| Compound | Case | Method | Remark | Result |
|---|---|---|---|---|
| alpha-Al₂O₃ | iron interstitial defect, charge +2, no free-carrier scattering, 1e20 defects/cm³, averaged over directions | r²SCAN + T-matrix and Boltzmann transport | this method missed its lab check on dopants that give free carriers; the defect's scattering is probably a little low | lattice thermal conductivity at 300 K (with only the defect's force-constant change, as if it had no mass) 32.7 W/(m K) |
| B4 ZnO | vacancy on the zinc sublattice complexed with copper substituting for zinc, charge -1, spin 1, about Cs symmetry, nucleus: Zn with 4 O at 1.94 to 1.99 Å, 3.21 Å from the atom with the most spin, mean of 2 alike | r²SCAN on HSE06 geometries | - | quadrupole coupling eQVzz/h of ⁶⁷Zn 7.68 MHz; net spin on the atom (in its Voronoi cell) 0.011 electrons |